We ran PBE on a (001) slab of orthorhombic Hf2NbN3 (Immm) (slab thickness = 4.7 Å) and found that its electronic DOS in a window of about ±0.2 eV centered on the Fermi energy is 0.701 states/eV per atom.

When a (0001) slab of hexagonal LuAl3 (P63/mmc) (slab thickness = 6.9 Å) is calculated with r²SCAN (remark: doubtful), the electronic DOS in a window of about ±0.2 eV centered on the Fermi energy is 0.393 states/eV per atom.

We ran r²SCAN on a (11-20) slab of hexagonal Au2AgPd (P-6m2) (slab thickness = 5.8 Å) and found that its electronic DOS in a window of about ±0.2 eV centered on the Fermi energy is 0.403 states/eV per atom.

We ran r²SCAN on a (11-20) slab of trigonal Cr3TaCN3 (P3m1) (slab thickness = 6.9 Å) (remark: doubtful) and found that its electronic DOS in a window of about ±0.2 eV centered on the Fermi energy is 0.631 states/eV per atom.

When a 2D sheet of rhombohedral AuBiAsCl (R3m) (2L) is calculated with PBE+D3(BJ), the electronic DOS in a window of about ±0.2 eV centered on the Fermi energy is 0.629 states/eV per atom.

When a 2D sheet of monoclinic NbWTe4 (Cm) (number of layers: 1) is calculated with r²SCAN, the electronic DOS in a window of about ±0.2 eV centered on the Fermi energy is 0.586 states/eV per atom.

We ran optB88-vdW on a 2D sheet of orthorhombic MoReS4 (Pmma) (number of layers: 1) and found that its electronic DOS in a window of about ±0.2 eV centered on the Fermi energy is 0.575 states/eV per atom.

When tetragonal Fe3Co2Ni (P4/mmm) is calculated with vdW-DF, the electronic DOS in a window of about ±0.2 eV centered on the Fermi energy is 1.023 states/eV per atom, the spin polarization ratio near the Fermi energy is -73.97 % and the largest atomic spin magnetic moment is 2.709 μB.

We ran optB88-vdW on a (101) slab of tetragonal dicobalt boride (Co2B) (I4/mcm) (slab thickness = 6.4 Å) and found that its electronic DOS in a window of about ±0.2 eV centered on the Fermi energy is 1.242 states/eV per atom, its spin polarization ratio near the Fermi energy is -58.59 % and its largest atomic spin magnetic moment is 1.229 μB.

We ran r²SCAN on the (100) surface of Al3In (I4/mmm) (6.3 Å film) and found that its electronic DOS in a window of about ±0.2 eV centered on the Fermi energy is 0.449 states/eV per atom.

When a (110) slab of rock-salt indium monotelluride (slab thickness = 13.1 Å) is calculated with LDA (remark: doubtful), the electronic DOS in a window of about ±0.2 eV centered on the Fermi energy is 0.482 states/eV per atom.

We ran PBEsol on a (001) slab of orthorhombic ordered W0.5Mo0.5 (Pmmm) (slab thickness = 15.6 Å) and found that its electronic DOS in a window of about ±0.2 eV centered on the Fermi energy is 0.655 states/eV per atom.

When cubic Pd3Li (Pm-3m) is calculated with LDA, the electronic DOS in a window of about ±0.2 eV centered on the Fermi energy is 0.966 states/eV per atom and the avg. Fermi velocity vF is 3.101 10⁵ m/s.

We ran WC on trigonal NbMo2 (P-3m1) and found that its electronic DOS in a window of about ±0.2 eV centered on the Fermi energy is 0.547 states/eV per atom.

We ran PBE on tetragonal CdCu2 (I4/mmm) and found that its electronic DOS in a window of about ±0.2 eV centered on the Fermi energy is 0.293 states/eV per atom and its avg. Fermi velocity vF is 11.20 10⁵ m/s.

When CoZn (P6/mmm) is calculated with revPBE, the electronic DOS in a window of about ±0.2 eV centered on the Fermi energy is 0.666 states/eV per atom, the spin polarization ratio near the Fermi energy is -42.77 % and the largest atomic spin magnetic moment is 1.387 μB.

When a (110) slab of B2 NiMn (Pm-3m) (slab thickness = 4.1 Å) is calculated with revPBE, the electronic DOS in a window of about ±0.2 eV centered on the Fermi energy is 0.599 states/eV per atom, the spin polarization ratio near the Fermi energy is -22.61 % and the largest atomic spin magnetic moment is 3.853 μB.

We ran PBE on a (10-10) slab of hexagonal NbMnGe (P-62m) (slab thickness = 11.0 Å) and found that its electronic DOS in a window of about ±0.2 eV centered on the Fermi energy is 0.674 states/eV per atom, its spin polarization ratio near the Fermi energy is -7.21 % and its largest atomic spin magnetic moment is 2.927 μB.

We ran vdW-DF on a (110) slab of cubic titanium monocarbide (slab thickness = 6.1 Å) and found that its electronic DOS in a window of about ±0.2 eV centered on the Fermi energy is 0.209 states/eV per atom.

We ran PBE on a (110) slab of tetragonal TiRuNiGa (P4mm) (slab thickness = 8.7 Å) and found that its electronic DOS in a window of about ±0.2 eV centered on the Fermi energy is 0.503 states/eV per atom.

We ran PBEsol on corundum-type titanium sesquioxide (remark: doubtful) and found that its electronic DOS in a window of about ±0.2 eV centered on the Fermi energy is 0.410 states/eV per atom.

We ran r2SCAN+SOC on a (111) slab of face-centered cubic palladium (slab thickness = 4.5 Å) and found that its electronic DOS in a window of about ±0.2 eV centered on the Fermi energy is 2.099 states/eV per atom.

We ran PBEsol on the (010) surface of WMn (Cmm2) (8.5 Å film) and found that its electronic DOS in a window of about ±0.2 eV centered on the Fermi energy is 1.095 states/eV per atom, its spin polarization ratio near the Fermi energy is 25.80 % and its largest atomic spin magnetic moment is 2.192 μB.

When hexagonal TlGaSeTe (P63mc) is calculated with PBE+D3+SOC (remark: doubtful), the electronic DOS in a window of about ±0.2 eV centered on the Fermi energy is 0.123 states/eV per atom.

We ran PBE on a (11-20) slab of hexagonal CuGa2SiN4 (P-6m2) (slab thickness = 4.8 Å) and found that its electronic DOS in a window of about ±0.2 eV centered on the Fermi energy is 0.366 states/eV per atom.

When the (001) surface of rock-salt NbC (Fm-3m) (17.9 Å film) is calculated with r²SCAN, the electronic DOS in a window of about ±0.2 eV centered on the Fermi energy is 0.365 states/eV per atom.

When Nb2C (P-3m1) is calculated with PBEsol, the electronic DOS in a window of about ±0.2 eV centered on the Fermi energy is 0.472 states/eV per atom.

When a (100) slab of tetragonal AuCuAl4 (I422) (slab thickness = 12.3 Å) is calculated with PBEsol, the electronic DOS in a window of about ±0.2 eV centered on the Fermi energy is 0.373 states/eV per atom.

We ran PBEsol on the (0001) surface of Fe2S3 (R-3c) (6.9 Å film) (remark: doubtful) and found that its electronic DOS in a window of about ±0.2 eV centered on the Fermi energy is 1.247 states/eV per atom.

When rock-salt hafnium mononitride (Fm-3m) is calculated with r²SCAN, the electronic DOS in a window of about ±0.2 eV centered on the Fermi energy is 0.289 states/eV per atom and the avg. Fermi velocity vF is 11.37 10⁵ m/s.

We ran r²SCAN on a slab model of the (100) surface of zinc(II) oxide (ZnO) (around 11 angstroms thick, outermost zinc swapped out for copper) (remark: doubtful: a missing or small moment may come from starting with too little spin, or none) and found that its electronic DOS in a window of about ±0.2 eV centered on the Fermi energy is 0.275 states/eV per atom.

We ran PBEsol on orthorhombic NiCuAl (Imm2) and found that its electronic DOS in a window of about ±0.2 eV centered on the Fermi energy is 0.483 states/eV per atom and its avg. Fermi velocity vF is 6.132 10⁵ m/s.